Computed values

We ran an independent-particle absorption spectrum (r²SCAN+rVV10, shifted to G0W0's gap) on NaReP2 (P6_3/mmc, no. 194) and found that its refractive-index anisotropy at 1064 nm is 1.090, its refractive index at a wavelength of 1064 nm is 3.91 and its calculated blueshift of the optical absorption onset from the electronic band gap is 0.10 eV.
When GaSbO4 (gallium antimonate) (Pnc2, no. 30) (wavelength: 1064) is calculated with crystal optics for second-harmonic generation (r²SCAN's bands, shifted to HSE06's gap), the refractive-index anisotropy at 1064 nm is 0.025 and the shortest phase-matched second-harmonic wavelength is 701 nm.